DFT results

Cu₄Ni (I4/m, tetragonal) by PBEsol (remark: without LO-TO splitting) -> top zone-centre optical mode 250 cm^-1
Cu₂Sb₂Sn (R3̄m, rhombohedral) by PET-OMat-S (machine-learned potential) -> heat of formation 0.14 eV atom⁻¹
LaZn₃ (Pmmn, orthorhombic) by HSE06 -> N(E) within ~0.2 eV of EF 0.571 states/eV per atom
Au₂Cl₃Na (I4/mmm, tetragonal) by r²SCAN+D3(BJ) -> volume 22.9 Å^3/atom
Sc4Ti2MgZnN2 (I4/mmm) by PET-OMat-S (machine-learned potential) -> volume 16.5 Å^3/atom
C3Si7 (Imm2) by PBEsol -> softest optical mode frequency at q = 0 (negative if unstable) -603.2 cm^-1
Al₃In₃P₅Sb (P3m1, trigonal) by r2SCAN -> heat of formation -0.43 eV atom⁻¹
Al₂Ge (P6₃/mmc, hexagonal) by HSE06+D3(BJ) -> heat of formation 0.27 eV atom⁻¹
magnesium cyanamide (MgCN₂) (R3̄m, rhombohedral) by PBEsol -> K0 104 GPa
Ge₃Pb₃Si₂ (Pmm2, orthorhombic), same cell size and shape as Sn₃Ge₃Si₂ by r2SCAN -> average nearest-neighbor distance ⟨dNN⟩ 2.527 Å, average nearest-neighbor distance at the 4-coordinate Pb site 2.702 Å
CuHfRhSn (F4̄3m, cubic) by SevenNet-0 (machine-learned potential) -> heat of formation -0.50 eV atom⁻¹
RbIrS2 (R-3m) by PET-MAD-S 1.6+D3(BJ) (machine-learned potential) -> C44 41.55 GPa, isotropic Poisson ratio (VRH) 0.267, longitudinal wave speed cL in a polycrystal 4.494 km s⁻¹, vt (polycrystal) 2.535 km s⁻¹, Debye temperature from elastic constants 305.6 K
Al₂GaInP₄ (Amm2, orthorhombic) by HSEsol -> theoretical minimum direct energy gap 2.102 eV
Cl₄CsH₂Rb (I422, tetragonal) by PET-OMat-S (machine-learned potential) -> volume 30.0 Å^3/atom
AgBr₃Pb (Pm, monoclinic) by PBEsol+D3(BJ) (remark: doubtful) -> CBM effective mass 0.39 m₀
HfSe₃TeZr (P3m1, trigonal), -2.25% [11̄00] uniaxial strain by MVS -> N(E) within ~0.2 eV of EF 0.113 states/eV per atom
Cd₃SeSnTe₃ (R3m, rhombohedral) by r2SCAN -> volume 34.3 Å^3/atom
C₆MoTa₄V (P3̄m1, trigonal) by PET-OMAD-S (machine-learned potential) (remark: without LO-TO splitting) -> top zone-centre optical mode 700 cm^-1
ordered Sc₀.₂₅Al₀.₇₅N (Pm, monoclinic), biaxially strained by +1% in the (100) plane by PET-OMat-S+D3(BJ) (machine-learned potential) -> volume 11.4 Å^3/atom
Ag₃CaInSr (Cm, monoclinic) by HSE12s -> volume 26.4 Å^3/atom
OSc₃Si (P4/mbm, tetragonal) by MACE-MPA-0 (machine-learned potential) -> K0 105 GPa
In₂N₄ScY (I4̄m2, tetragonal), biaxially strained by +3% in the (001) plane by HSE06 -> theoretical band gap Eg 2.20 eV
Rb2TaNbO6 (Imm2) by r2SCAN -> low-frequency dielectric constant 141.5
AgCuGa2O4 (P-6m2) by DD-PBE0 -> theoretical band gap Eg 1.78 eV